PET-OMat-S+D3(BJ) (machine-learned potential) run on Sb4O2S2TeSe (space group Cm) (remark: without LO-TO splitting) finished: highest optical phonon frequency at Γ = 577 cm^-1
r2SCAN run on ZnInAlS4 (space group I-4), (100) plane strained biaxially by +3% (remark: without LO-TO splitting) finished: highest optical phonon frequency at Γ = 432 cm^-1